DFT results

monoclinic Sr2RuHgO6 (#12) by DFT-HSE06 → magnetic moment 0.2 μB/atom
cubic CrCo3 (#221), lattice parameters set to CrPd3 values by DFT-PBEsol → magnetic moment 1.0 μB/atom
TiVMo2O6 (R3), +2.4% biaxial strain in the (0001) plane by DFT (LDA) (remark: doubtful) → magnetic moment 0.1 μB/atom
Mn2OsSn (F-43m) by SCAN → magnetic moment 2.0 μB/atom